Calculated properties

Calculations on the ligand transfer Cl* + SiI(CH3)3 → I* + SiCl(CH3)3, which hands I to a top Cu atom (originally bonded to 3 Cl) on (110) CuCl (periodic surface cell, 1.60 nm² in area) with r²SCAN+rVV10 (remark: not checked against measurements; the whole slab distorted, so it may not be the real surface) yield an adsorption energy before reaction (negative if bound) of -0.76 eV, a reaction energy (from the separated reactants to the separated products) of -0.41 eV, a reaction energy (from the separated reactants to the adsorbed products, before desorption) of -0.75 eV, a desorption energy of the gaseous product of 0.33 eV and a reaction energy (from the separated reactants to the separated products, in the surface's lowest form found) of -0.69 eV. With HSE06-D3(BJ)//r²SCAN+rVV10, we obtain for the reaction Ga(CH3)3(g) → Ga(CH3)2* + CH3* (dissociative adsorption) at two top atoms that face each other across a trough (bare Si and bare Si) on Si(110) surface with its remaining dangling bonds terminated by H (slab model with a 1.25 nm² lateral cell) (remark: not checked against measurements) an adsorption energy before reaction (negative if bound) of -0.55 eV and a reaction energy (from the separated reactants to the product) of -3.01 eV. Calculations on the etch step (*N)(*O)2Si(NH2) + HF(g) → (*N)(*O)2SiF + NH3(g) (HF replacing NH2, with a neighbouring group of the surface as the proton's relay) on amorphous Si2N2O with 1.7 NH2, 3.4 OH and 3.4 NH per nm² (at the Si that starts bonded to O at 1.63, O at 1.64, N at 1.71 and N at 1.72 Å, whose 1.71 Å bond breaks, 1.18 nm² cell) with rev-vdW-DF2//r²SCAN+rVV10 (remark: not checked against measurements; one patch of a glass that a learned potential made; one site of one small amorphous model; the surface is metastable, as it has a lower form) yield an adsorption energy before reaction (negative if bound) of -0.94 eV. Calculations on the reaction O-H* + Si2Cl6 → O-SiCl3* + SiHCl3 (first ligand exchange; SiCl3 = trichlorosilyl) on a-SiO<sub>2</sub> (4.1 OH/nm²) (simulation box cross-sectional area: 1.45 nm2) with r²SCAN+rVV10 (remark: not checked against measurements; one patch of a glass that a learned potential made) yield an adsorption energy before reaction (negative if bound) of -0.72 eV, a reaction energy (from the separated reactants to the separated products) of -1.42 eV, a reaction energy (from the separated reactants to the separated products, at the best site found) of -1.56 eV, a reaction energy (from the separated reactants to the adsorbed products, before desorption) of -2.05 eV and a desorption energy of the gaseous product of 0.63 eV. Calculations on the reaction PCl3(g) → PCl2* + Cl* (dissociative adsorption; the two halves go to facing atoms of two dimer rows) at whichever two nearby dimer atoms give the lowest path (bare Ge and bare Ge) on 2×1-reconstructed clean Ge(001) (slab model with a 2.56 nm² lateral cell) with r²SCAN+rVV10 (remark: not checked against measurements) yield an adsorption energy before reaction (negative if bound) of -0.94 eV, a reaction energy (from the separated reactants to the product) of -2.00 eV and a reaction energy (from the separated reactants to the product, at the best site found) of -2.07 eV. With HSE06-D3(BJ)//r²SCAN+rVV10, we obtain for the reaction GaH(g) + H* → GaH2* (insertion in a surface bond) at a surface N atom on H-precovered InN(000-1) (H on 3 of every 4 surface atoms, 1.30 nm² slab cell) (remark: not checked against measurements) an adsorption energy before reaction (negative if bound) of -1.72 eV and a reaction energy (from the separated reactants to the product) of -1.52 eV. With ωB97M-V//r²SCAN+rVV10, we obtain for the ligand transfer F* + TiCl4 → Cl* + TiFCl3, which hands Cl to a top Ga atom (originally bonded to 6 F) on GaF<sub>3</sub> (01-12) facet at its site of sixfold coordination (periodic surface cell, 2.01 nm² in area) (remark: not checked against measurements) an adsorption energy before reaction (negative if bound) of -1.57 eV, a reaction energy (from the separated reactants to the separated products) of -0.32 eV, a reaction energy (from the separated reactants to the adsorbed products, before desorption) of -0.91 eV, a desorption energy of the gaseous product of 0.59 eV and a reaction energy (from the separated reactants to the separated products, in the surface's lowest form found) of -0.50 eV. With RPBE//r²SCAN+rVV10, we obtain for the ligand transfer F* + Zn(CH3)2 → CH3* + ZnF(CH3), which hands CH3 to a top Al atom (originally bonded to 2 O and 2 F) on amorphous Al<sub>2</sub>O<sub>3</sub> film surface carrying 7.2 fluorine atoms per nm² (periodic surface cell, 1.11 nm² in area) (remark: not checked against measurements; one patch of a glass that a learned potential made; the surface is metastable, as it has a lower form) an adsorption energy before reaction (negative if bound) of 0.23 eV, a reaction energy (from the separated reactants to the separated products) of 0.71 eV, a reaction energy (from the separated reactants to the adsorbed products, before desorption) of -0.06 eV and a desorption energy of the gaseous product of 0.77 eV. Calculations on the ligand transfer F* + SiF3Cl → Cl* + SiF4, which hands Cl to a top Zn atom (originally bonded to 4 F and 1 O) on fluorinated w-ZnO(10-10) (11.9 F/nm²) (periodic surface cell, 1.34 nm² in area) with RPBE//r²SCAN+rVV10 (remark: not checked against measurements; the surface is metastable, as it has a lower form) yield an adsorption energy before reaction (negative if bound) of 1.69 eV and a reaction energy (from the separated reactants to the separated products, in the surface's lowest form found) of -0.84 eV. Calculations on the etch step (*Ge)2(*GeH)Si(OH) + HF(g) → (*Ge)(*GeH)SiF(OH) + *GeH (HF breaking the Si-Ge back bond) on (100) surface of Si<sub>0.5</sub>Ge<sub>0.5</sub> whose dimers each carry OH on silicon and H on germanium, on alternate sides of the row (Si site with initial bond lengths Si-O 1.66 Å and Si-Ge 2.38, 2.39, 2.46 Å, breaking the 2.38 Å bond, 1.22 nm² cell) with r²SCAN+rVV10 (remark: not checked against measurements; one random arrangement of the alloy) yield an adsorption energy before reaction (negative if bound) of -0.70 eV, a reaction energy (from the separated reactants to the product) of -0.74 eV and a reaction energy (from the separated reactants to the product, at the best site found) of -0.90 eV. Calculations on the ligand transfer F* + TiCl4 → Cl* + TiFCl3, which hands Cl to a top Ga atom (originally bonded to 3 N and 3 F) on GaN(0001) with 3 F per 4 outermost Ga atoms (periodic surface cell, 1.40 nm² in area) with rev-vdW-DF2//r²SCAN+rVV10 (remark: not checked against measurements; other bonds change too; the polar slab has an unscreened field) yield an adsorption energy before reaction (negative if bound) of -2.02 eV, a reaction energy (from the separated reactants to the separated products) of -0.58 eV, a reaction energy (from the separated reactants to the adsorbed products, before desorption) of -1.69 eV and a desorption energy of the gaseous product of 1.11 eV. Calculations on the reaction H(g) + CH3* → CH4(g) (abstraction by a radical) at a surface C atom at a step's edge on H-precovered 4H-SiC(0001) surface with bilayer steps, bare only where the reaction needs open sites (adjacent C-H group, surface supercell of 2.62 nm²) with ωB97M-V//r²SCAN+rVV10 with a CCSD(T) cluster correction (remark: not checked against measurements) yield an adsorption energy before reaction (negative if bound) of 0.08 eV, a reaction energy (from the separated reactants to the separated products) of -1.26 eV, a reaction energy (from the separated reactants to the adsorbed products, before desorption) of -1.42 eV and a desorption energy of the gaseous product of 0.17 eV. With ωB97M-V//r²SCAN+rVV10, we obtain for the reaction AsH2C(CH3)3(g) + Cl* → AsHC(CH3)3* + HCl(g) (exchange with a surface group; the molecule's H atom bonds to the surface group's Cl atom, and the rest of the molecule stays on the surface) at a surface Ga atom on otherwise bare GaAs(110) (adjacent As-H group, surface supercell of 1.35 nm²) (remark: not checked against measurements) an adsorption energy before reaction (negative if bound) of -1.10 eV and a reaction energy (from the separated reactants to the separated products) of 0.81 eV. With RPBE//r²SCAN+rVV10, we obtain for the reaction N-H* + B(OEt)3 → N-B(OEt)2* + EtOH (first ligand exchange) on NH<sub>2</sub>/NH-terminated β-Si<sub>3</sub>N<sub>4</sub>(0001) (6.0 and 6.0 nm⁻², respectively) (simulation box cross-sectional area: 1.50 nm2) (remark: not checked against measurements) an adsorption energy before reaction (negative if bound) of 0.41 eV, a reaction energy (from the separated reactants to the separated products) of 0.66 eV, a reaction energy (from the separated reactants to the separated products, at the best site found) of 0.63 eV, a reaction energy (from the separated reactants to the adsorbed products, before desorption) of 0.89 eV and a desorption energy of the gaseous product of -0.23 eV. With r²SCAN+rVV10, we obtain for the etch step CH3Cl(g) → CH3 (on 1 Sb) + Cl (on 1 Ga) (CH3Cl breaking its C-Cl bond) on pristine GaSb(110) (simulation box with 1.58 nm² in-plane area) (remark: not checked against measurements) an adsorption energy before reaction (negative if bound) of -0.48 eV and a reaction energy (from the separated reactants to the product) of -1.44 eV. Calculations on the reaction GaCl3(g) → GaCl2* + Cl* (dissociative adsorption; GaCl2 goes to the Sb atom and Cl to the Al atom) at two bonded surface atoms (bare Al and bare Sb) on clean (110) face of AlSb (slab model with a 1.61 nm² lateral cell) with RPBE//r²SCAN+rVV10 (remark: not checked against measurements) yield an adsorption energy before reaction (negative if bound) of -1.38 eV. Calculations on the ligand transfer F* + BBr3 → Br* + BFBr2, which hands Br to a top Li atom (originally bonded to 5 F) on LiF(100) (1.18 nm² cell) with ωB97M-V//r²SCAN+rVV10 (remark: not checked against measurements) yield an adsorption energy before reaction (negative if bound) of -0.89 eV, a reaction energy (from the separated reactants to the separated products) of -0.43 eV, a reaction energy (from the separated reactants to the adsorbed products, before desorption) of -0.83 eV and a desorption energy of the gaseous product of 0.39 eV. With rev-vdW-DF2//r²SCAN+rVV10, we obtain for the reaction AsH3(g) + Cl* → AsH2* + HCl(g) (exchange with a surface group; the molecule's H atom bonds to the surface group's Cl atom, and the rest of the molecule stays on the surface) at a surface Al atom on AlAs(110), otherwise clean (H adsorbed on a neighboring As atom, simulation cell of 1.36 nm²) (remark: not checked against measurements) an adsorption energy before reaction (negative if bound) of -0.88 eV, a reaction energy (from the separated reactants to the separated products) of 1.26 eV, a reaction energy (from the separated reactants to the adsorbed products, before desorption) of 0.78 eV and a desorption energy of the gaseous product of 0.48 eV. With r²SCAN+rVV10, we obtain for the etch step NF3(g) → F (on 1 Mg) + NF2 (on 3 Mg and 1 O), with the surface's O-Mg and Mg-O parted (NF3 breaking its N-F bond) on bare MgO(100) (1.41 nm² cell) (remark: not checked against measurements) an adsorption energy before reaction (negative if bound) of -0.34 eV and a reaction energy (from the separated reactants to the product) of -0.87 eV. With RPBE//r²SCAN+rVV10, we obtain for the ligand transfer F* + AlCl2(CH3) → Cl* + AlFCl(CH3), which hands Cl to a top Zr atom (originally bonded to 6 F) on β-ZrF<sub>4</sub>(-111) surface (periodic surface cell, 1.80 nm² in area) (remark: not checked against measurements) an adsorption energy before reaction (negative if bound) of -0.09 eV, a reaction energy (from the separated reactants to the separated products) of 0.12 eV, a reaction energy (from the separated reactants to the adsorbed products, before desorption) of -0.23 eV and a desorption energy of the gaseous product of 0.35 eV. With rev-vdW-DF2//r²SCAN+rVV10, we obtain for the ligand transfer O* + TiF4 → O-TiF3* + F*, which hands F to a top Ga atom (originally bonded to 3 O) on β-Ga<sub>2</sub>O<sub>3</sub> (010), clean surface (periodic surface cell, 1.37 nm² in area) (remark: not checked against measurements; the surface is metastable, as it has a lower form) an adsorption energy before reaction (negative if bound) of -2.46 eV and a reaction energy (from the separated reactants to the product) of -2.53 eV. Calculations on the reaction Si2Cl6 → SiCl3* + SiCl3* (dissociative adsorption; SiCl3 = trichlorosilyl) on RuO<sub>2</sub>(110) clean surface (slab model with a 1.18 nm² lateral cell) with r²SCAN+rVV10 (remark: not checked against measurements; r2SCAN+rVV10's magnetism here may be an artefact) yield an adsorption energy before reaction (negative if bound) of -1.27 eV, a reaction energy (from the separated reactants to the product) of -2.89 eV and a reaction energy (from the separated reactants to the product, at the best site found) of -5.98 eV. Calculations on the etch step CCl4(g) → CCl3 (near the surface, with no covalent bond to it) + Cl (on 1 Sn), where the CCl3 is held as a cation (CCl4 breaking its C-Cl bond) on bare SnO<sub>2</sub> rutile (110) (simulation box with 1.29 nm² in-plane area) with rev-vdW-DF2//r²SCAN+rVV10 (remark: not checked against measurements; sensitive to the slab's thickness) yield an adsorption energy before reaction (negative if bound) of -0.78 eV. With ωB97M-V//r²SCAN+rVV10, we obtain for the reaction NH3(g) → NH2* + H* (dissociative adsorption) at two neighbouring top atoms (bare C and bare C) on otherwise H-terminated diamond (111) surface (slab model with a 0.88 nm² lateral cell) (remark: not checked against measurements; a structure isn't fully relaxed; its electronic state is in doubt) an adsorption energy before reaction (negative if bound) of -0.24 eV and a reaction energy (from the separated reactants to the product) of -3.72 eV.